DFT results

compound	space group	system	method	remark	result
cubic KSrHgP	F-43m	-	PET-MAD-S 1.6 (machine-learned potential)	-	longitudinal acoustic velocity (polycrystalline average) 3.322 km s⁻¹; transverse acoustic velocity vT in polycrystalline form 1.868 km s⁻¹; Debye temperature from elastic wave velocities 202.8 K
tetragonal Mn2FeOsSi8	I4/mmm	-	optB86b-vdW+SOC	-	calculated energy band gap 0.00 eV
orthorhombic WMoRu5Cu	Amm2	-	SevenNet-0 (machine-learned potential)	-	lowest optical phonon frequency at Γ (imaginary shown as negative) 53.62 cm-1
tetragonal HgZn4S5	I-4	biaxial ε∥ = +0.8%, (001) plane	r²SCAN+SOC	-	ΔE vs. the undeformed cell 0.673 meV/atom; direction-averaged in-plane stress σip (positive for tension) 0.649 GPa
rhombohedral MgLuCu3Ag	R3m	with the lattice vectors of MgScCu3Ag	HSE06	without LO-TO splitting	highest-frequency Γ mode without LO–TO splitting 275 cm-1
tetragonal Zr2PdAl2	P4/mbm	-	PBEsol	-	lowest optical phonon frequency at Γ (imaginary shown as negative) 56.51 cm-1
trigonal NaLiTa2S4	P-3m1	-	PBEsol	-	lowest optical phonon frequency at Γ (imaginary shown as negative) 45.39 cm-1
ZrIr2Pt	P4/mmm	-	HSE06	-	lowest optical phonon frequency at Γ (imaginary shown as negative) 135.6 cm-1
MnSnS4	P2/m	+3% shear strain between [010] and [001]	vdW-DF-C09	-	mean density of states in a window of roughly ±0.2 eV centred on EF 0.150 states/eV per atom; spin polarisation of the electronic states near the Fermi level -9.06 %; largest on-site spin moment 2.864 μ_B
monoclinic InAl3P2Sb2	Cm	shear strain of +0.75% between the [010] and [001] directions	SevenNet-0 (machine-learned potential)	-	lowest optical phonon frequency at Γ (imaginary shown as negative) 49.60 cm-1
monoclinic Na2LaScSeS3	Pm	with the lattice vectors of Na2YScSeS3	r2SCAN	-	lowest optical phonon frequency at Γ (imaginary shown as negative) 74.10 cm-1; direction-averaged optical dielectric constant 5.504; directionally averaged long-wavelength refractive index 2.346
tetragonal Be2SSe	P-4m2	at 2 gigapascals	r2SCAN	-	a 3.525 angstrom; c 4.981 angstrom; ρ_calc 3.462 g/cm3; average nearest-neighbor distance 2.139 angstrom; shortest bond length from Be to its first coordination sphere 2.120 angstrom; longest Be–X distance (X = first-shell neighbor) 2.198 angstrom